According to r2SCAN+U shifted to the HSE06 gap, CrWO4 (Pc) has a n∞ of 2.80, a high-frequency dielectric constant of 7.82, a n(589 nm) of 2.51, an optical anisotropy Δn in the long-wavelength limit of 0.089, a double refraction for 589 nm light of 0.459 and an optical absorption edge at 1 μm⁻¹ (direct transitions only) of 1.04 eV.

At the r2SCAN+rVV10 shifted to the HSE06 gap level, CdIn6Cl8 (R-3, rhombohedral) shows a n∞ of 2.21, a high-frequency dielectric constant of 4.90, a n(589 nm) of 2.38, an optical anisotropy Δn in the long-wavelength limit of 0.075, a double refraction for 589 nm light of 0.135 and an Abbe number of 8.9.

According to r2SCAN shifted to the HSE06 gap + spin-orbit coupling, Sr2BiNbO6 (P4mm) has a n∞ of 2.15, a high-frequency dielectric constant of 4.63, a n(589 nm) of 2.28, an optical anisotropy Δn in the long-wavelength limit of 0.090, a double refraction for 589 nm light of 0.181 and an Abbe number of 8.4.

At the r2SCAN+rVV10 shifted to the HSE06 gap level, Cs2CdSnCl6 (Fm-3m) shows a n∞ of 1.93, a high-frequency dielectric constant of 3.71, a n(589 nm) of 2.02, an Abbe number of 11, an optical absorption edge at 1 μm⁻¹ (direct transitions only) of 3.41 eV and a theoretical offset of the absorption onset above the band gap of 0.82 eV.

At the r2SCAN shifted to the HSE06 gap level, Li2GeMoN4 (I-4, tetragonal) shows a n∞ of 2.41, a high-frequency dielectric constant of 5.83, a n(589 nm) of 2.54, an optical anisotropy Δn in the long-wavelength limit of 0.082, a double refraction for 589 nm light of 0.089 and an Abbe number of 14.

According to r2SCAN+rVV10 shifted to the HSE06 gap, Tl3Mg2USe6 (C2/m, monoclinic) has a n∞ of 2.92, a high-frequency dielectric constant of 8.55, a n(589 nm) of 3.47, an optical anisotropy Δn in the long-wavelength limit of 0.214, a double refraction for 589 nm light of 0.410 and an optical absorption edge at 1 μm⁻¹ (direct transitions only) of 1.87 eV.

At the r2SCAN shifted to the HSE06 gap level, Zr2ON2 (Pnma, orthorhombic) shows a n∞ of 3.05, a high-frequency dielectric constant of 9.31, a n(589 nm) of 3.77, an optical anisotropy Δn in the long-wavelength limit of 0.129, a double refraction for 589 nm light of 0.590 and an optical absorption edge at 1 μm⁻¹ (direct transitions only) of 1.28 eV.

At the r2SCAN shifted to the HSE06 gap level, AuScO2 (P63/mmc) shows a n∞ of 2.48, a high-frequency dielectric constant of 6.17, a n(589 nm) of 2.67, an optical anisotropy Δn in the long-wavelength limit of 0.250, a double refraction for 589 nm light of 0.386 and an Abbe number of 8.7.

At the r2SCAN shifted to the HSE06 gap level, La2NTeF (I-4m2, tetragonal) shows a n∞ of 2.59, a high-frequency dielectric constant of 6.72, a n(589 nm) of 2.82, an optical anisotropy Δn in the long-wavelength limit of 0.107, a double refraction for 589 nm light of 0.174 and an Abbe number of 7.5.

At the r2SCAN+rVV10 shifted to the HSE06 gap level, Sr5OSe4 (I4) shows a n∞ of 2.14, a high-frequency dielectric constant of 4.56, a n(589 nm) of 2.23, an optical anisotropy Δn in the long-wavelength limit of 0.004, a double refraction for 589 nm light of 0.003 and an Abbe number of 16.

At the r2SCAN+rVV10 shifted to the HSE06 gap level, C22H28N2O2S2 (C2, monoclinic) shows a n∞ of 1.72, a high-frequency dielectric constant of 2.95, a n(589 nm) of 1.75, an optical anisotropy Δn in the long-wavelength limit of 0.171, a double refraction for 589 nm light of 0.188 and an Abbe number of 34.

According to r2SCAN+rVV10 shifted to the HSE06 gap, TlAg3TiTe4 (P-43m, cubic) has a n∞ of 2.83, a high-frequency dielectric constant of 8.04, a n(589 nm) of 3.49, an optical absorption edge at 1 μm⁻¹ (direct transitions only) of 2.20 eV, a theoretical offset of the absorption onset above the band gap of 0.32 eV and an optical absorption edge at 10 μm⁻¹ (direct transitions only) of 2.41 eV.

According to r2SCAN+rVV10 shifted to the HSE06 gap, CsCuScBr6 (P1) has a n∞ of 2.00, a high-frequency dielectric constant of 4.00, a n(589 nm) of 2.52, an optical anisotropy Δn in the long-wavelength limit of 0.164, a double refraction for 589 nm light of 0.662 and an optical absorption edge at 1 μm⁻¹ (direct transitions only) of 2.06 eV.

According to r2SCAN shifted to the HSE06 gap, Bi7Ta3O18 (C2/m, monoclinic) has a n∞ of 2.32, a high-frequency dielectric constant of 5.39, a n(589 nm) of 2.41, an optical anisotropy Δn in the long-wavelength limit of 0.055, a double refraction for 589 nm light of 0.058 and an Abbe number of 21.

At the r2SCAN+rVV10 shifted to the HSE06 gap level, Sr6Te3Se2S (C2/m, monoclinic) shows a n∞ of 2.26, a high-frequency dielectric constant of 5.10, a n(589 nm) of 2.40, an optical anisotropy Δn in the long-wavelength limit of 0.006, a double refraction for 589 nm light of 0.001 and an optical absorption edge at 1 μm⁻¹ (direct transitions only) of 3.14 eV.

According to r2SCAN+rVV10 shifted to the HSE06 gap, C7H8BrNO2S (P21/c) has a n∞ of 1.76, a high-frequency dielectric constant of 3.09, a n(589 nm) of 1.80, an optical anisotropy Δn in the long-wavelength limit of 0.250, a double refraction for 589 nm light of 0.279 and an Abbe number of 27.